Calculated properties

Calculations on hexagonal manganese telluride (calculated at 300 K) with r2SCAN+rVV10 yield an upper cut-off frequency enclosing 50% of the integrated spectral thermal conductivity κ(ω) of 62 cm⁻¹ and an upper cut-off frequency enclosing 90% of the integrated spectral thermal conductivity κ(ω) of 122 cm⁻¹. With DFT-r2SCAN, we obtain for orthorhombic HgZn2O3 [Fdd2] (calculated at 300 K) an upper cut-off frequency enclosing 50% of the integrated spectral thermal conductivity κ(ω) of 98 cm⁻¹ and an upper cut-off frequency enclosing 90% of the integrated spectral thermal conductivity κ(ω) of 176 cm⁻¹. With r2SCAN+rVV10, we obtain for orthorhombic Ba2ZnP2 [Ibam] (calculated at 600 K) an upper cut-off frequency enclosing 50% of the integrated spectral thermal conductivity κ(ω) of 35 cm⁻¹ and an upper cut-off frequency enclosing 90% of the integrated spectral thermal conductivity κ(ω) of 92 cm⁻¹. Calculations on hexagonal La3BeVS7 [P63] (calculated at 300 K) with DFT-r2SCAN yield an upper cut-off frequency enclosing 50% of the integrated spectral thermal conductivity κ(ω) of 40 cm⁻¹ and an upper cut-off frequency enclosing 90% of the integrated spectral thermal conductivity κ(ω) of 147 cm⁻¹. Calculations on orthorhombic Mg2RhIrO8 [Cmmm] (calculated at 300 K) with DFT-r2SCAN yield an upper cut-off frequency enclosing 50% of the integrated spectral thermal conductivity κ(ω) of 91 cm⁻¹ and an upper cut-off frequency enclosing 90% of the integrated spectral thermal conductivity κ(ω) of 208 cm⁻¹. Calculations on antifluorite Mg2Ge [Fm-3m] (at 600 K) with DFT-r2SCAN yield an upper cut-off frequency enclosing 50% of the integrated spectral thermal conductivity κ(ω) of 102 cm⁻¹ and an upper cut-off frequency enclosing 90% of the integrated spectral thermal conductivity κ(ω) of 221 cm⁻¹. Calculations on trigonal CaSnIrO6 [P-31c] (calculated at 600 K) with DFT-r2SCAN yield an upper cut-off frequency enclosing 50% of the integrated spectral thermal conductivity κ(ω) of 67 cm⁻¹ and an upper cut-off frequency enclosing 90% of the integrated spectral thermal conductivity κ(ω) of 156 cm⁻¹. With DFT-r2SCAN, we obtain for triclinic CsZnBP2O8 [P-1] (calculated at 300 K) an upper cut-off frequency enclosing 50% of the integrated spectral thermal conductivity κ(ω) of 40 cm⁻¹ and an upper cut-off frequency enclosing 90% of the integrated spectral thermal conductivity κ(ω) of 526 cm⁻¹. Calculations on CrGeVO6 [P42nm] (at 300 K) with r2SCAN+U yield an upper cut-off frequency enclosing 50% of the integrated spectral thermal conductivity κ(ω) of 107 cm⁻¹ and an upper cut-off frequency enclosing 90% of the integrated spectral thermal conductivity κ(ω) of 291 cm⁻¹. With r2SCAN+U, we obtain for monoclinic Ag2MgMnO4 [P2/m] (calculated at 300 K) an upper cut-off frequency enclosing 50% of the integrated spectral thermal conductivity κ(ω) of 91 cm⁻¹ and an upper cut-off frequency enclosing 90% of the integrated spectral thermal conductivity κ(ω) of 287 cm⁻¹. With DFT-r2SCAN, we obtain for orthorhombic Ca3Ga2P4 [Pnnm] (calculated at 600 K) an upper cut-off frequency enclosing 50% of the integrated spectral thermal conductivity κ(ω) of 58 cm⁻¹ and an upper cut-off frequency enclosing 90% of the integrated spectral thermal conductivity κ(ω) of 168 cm⁻¹. With r2SCAN+U, we obtain for rhombohedral lanthanum cobalt manganite (calculated at 300 K) an upper cut-off frequency enclosing 50% of the integrated spectral thermal conductivity κ(ω) of 93 cm⁻¹ and an upper cut-off frequency enclosing 90% of the integrated spectral thermal conductivity κ(ω) of 399 cm⁻¹. With DFT-r2SCAN, we obtain for rhombohedral Sr2NH (strontium nitride hydride) [R-3m] (calculated at 300 K) an upper cut-off frequency enclosing 50% of the integrated spectral thermal conductivity κ(ω) of 58 cm⁻¹ and an upper cut-off frequency enclosing 90% of the integrated spectral thermal conductivity κ(ω) of 134 cm⁻¹. Calculations on monoclinic Mg2NiO3 [C2/m] (calculated at 300 K) with r2SCAN+U yield an upper cut-off frequency enclosing 50% of the integrated spectral thermal conductivity κ(ω) of 99 cm⁻¹ and an upper cut-off frequency enclosing 90% of the integrated spectral thermal conductivity κ(ω) of 325 cm⁻¹. With DFT-r2SCAN, we obtain for ScIn2S4 [Imma] (at 300 K) an upper cut-off frequency enclosing 50% of the integrated spectral thermal conductivity κ(ω) of 36 cm⁻¹ and an upper cut-off frequency enclosing 90% of the integrated spectral thermal conductivity κ(ω) of 155 cm⁻¹. Calculations on calcium metagermanate garnet (calculated at 300 K) with DFT-r2SCAN yield an upper cut-off frequency enclosing 50% of the integrated spectral thermal conductivity κ(ω) of 62 cm⁻¹ and an upper cut-off frequency enclosing 90% of the integrated spectral thermal conductivity κ(ω) of 141 cm⁻¹. Calculations on tetragonal Cu2ZnSnS4 (CZTS) [P-42m] (calculated at 300 K) with DFT-r2SCAN yield an upper cut-off frequency enclosing 50% of the integrated spectral thermal conductivity κ(ω) of 40 cm⁻¹ and an upper cut-off frequency enclosing 90% of the integrated spectral thermal conductivity κ(ω) of 84 cm⁻¹. With r2SCAN+rVV10, we obtain for Ca2Bi2Se5 [P-3m1] (at 600 K) an upper cut-off frequency enclosing 50% of the integrated spectral thermal conductivity κ(ω) of 37 cm⁻¹ and an upper cut-off frequency enclosing 90% of the integrated spectral thermal conductivity κ(ω) of 111 cm⁻¹. Calculations on trigonal Sc2Te3 (scandium(III) telluride) [P-31c] (calculated at 600 K) with r2SCAN+rVV10 yield an upper cut-off frequency enclosing 50% of the integrated spectral thermal conductivity κ(ω) of 38 cm⁻¹ and an upper cut-off frequency enclosing 90% of the integrated spectral thermal conductivity κ(ω) of 76 cm⁻¹. With DFT-r2SCAN, we obtain for K2NiF4-type Ba2ZrO4 (calculated at 300 K) an upper cut-off frequency enclosing 50% of the integrated spectral thermal conductivity κ(ω) of 71 cm⁻¹ and an upper cut-off frequency enclosing 90% of the integrated spectral thermal conductivity κ(ω) of 312 cm⁻¹. Calculations on monoclinic GeSi2As3 [C2/m] (calculated at 300 K) with r2SCAN+rVV10 yield an upper cut-off frequency enclosing 50% of the integrated spectral thermal conductivity κ(ω) of 58 cm⁻¹ and an upper cut-off frequency enclosing 90% of the integrated spectral thermal conductivity κ(ω) of 118 cm⁻¹. With r2SCAN+rVV10, we obtain for Na3SbSe3 [P213] (at 300 K) an upper cut-off frequency enclosing 50% of the integrated spectral thermal conductivity κ(ω) of 28 cm⁻¹ and an upper cut-off frequency enclosing 90% of the integrated spectral thermal conductivity κ(ω) of 52 cm⁻¹. Calculations on rhombohedral KPrO2 [R-3m] (calculated at 600 K) with DFT-r2SCAN yield an upper cut-off frequency enclosing 50% of the integrated spectral thermal conductivity κ(ω) of 76 cm⁻¹ and an upper cut-off frequency enclosing 90% of the integrated spectral thermal conductivity κ(ω) of 176 cm⁻¹. Calculations on trigonal Ba2SrO3 [P-3m1] (calculated at 300 K) with DFT-r2SCAN yield an upper cut-off frequency enclosing 50% of the integrated spectral thermal conductivity κ(ω) of 64 cm⁻¹ and an upper cut-off frequency enclosing 90% of the integrated spectral thermal conductivity κ(ω) of 313 cm⁻¹. With DFT-r2SCAN, we obtain for tetragonal Ag6SiO4(SO4) [I41/amd] (calculated at 300 K) an upper cut-off frequency enclosing 50% of the integrated spectral thermal conductivity κ(ω) of 39 cm⁻¹ and an upper cut-off frequency enclosing 90% of the integrated spectral thermal conductivity κ(ω) of 273 cm⁻¹. With DFT-r2SCAN, we obtain for Gd2TiO5 [Pnma] (at 300 K) an upper cut-off frequency enclosing 50% of the integrated spectral thermal conductivity κ(ω) of 53 cm⁻¹ and an upper cut-off frequency enclosing 90% of the integrated spectral thermal conductivity κ(ω) of 302 cm⁻¹. Calculations on orthorhombic CaGa2Te4 [Cccm] (calculated at 600 K) with r2SCAN+rVV10 yield an upper cut-off frequency enclosing 50% of the integrated spectral thermal conductivity κ(ω) of 31 cm⁻¹ and an upper cut-off frequency enclosing 90% of the integrated spectral thermal conductivity κ(ω) of 89 cm⁻¹. Calculations on eta-manganese(II) nitride (calculated at 600 K) with DFT-r2SCAN yield an upper cut-off frequency enclosing 50% of the integrated spectral thermal conductivity κ(ω) of 133 cm⁻¹ and an upper cut-off frequency enclosing 90% of the integrated spectral thermal conductivity κ(ω) of 279 cm⁻¹. Calculations on rhombohedral ordered In1.5Al0.5O3 [R-3] (calculated at 600 K) with DFT-r2SCAN yield an upper cut-off frequency enclosing 50% of the integrated spectral thermal conductivity κ(ω) of 61 cm⁻¹ and an upper cut-off frequency enclosing 90% of the integrated spectral thermal conductivity κ(ω) of 124 cm⁻¹. Calculations on orthorhombic Ca3Ga4O9 [Cmm2] (calculated at 600 K) with DFT-r2SCAN yield an upper cut-off frequency enclosing 50% of the integrated spectral thermal conductivity κ(ω) of 53 cm⁻¹ and an upper cut-off frequency enclosing 90% of the integrated spectral thermal conductivity κ(ω) of 207 cm⁻¹. With DFT-r2SCAN, we obtain for trigonal ordered Mg0.5Zn0.5Se0.5S0.5 [P3m1] (calculated at 300 K) an upper cut-off frequency enclosing 50% of the integrated spectral thermal conductivity κ(ω) of 51 cm⁻¹ and an upper cut-off frequency enclosing 90% of the integrated spectral thermal conductivity κ(ω) of 133 cm⁻¹. Calculations on BaGa4Sb2O12 [I4/m] (at 300 K) with DFT-r2SCAN yield an upper cut-off frequency enclosing 50% of the integrated spectral thermal conductivity κ(ω) of 59 cm⁻¹ and an upper cut-off frequency enclosing 90% of the integrated spectral thermal conductivity κ(ω) of 209 cm⁻¹.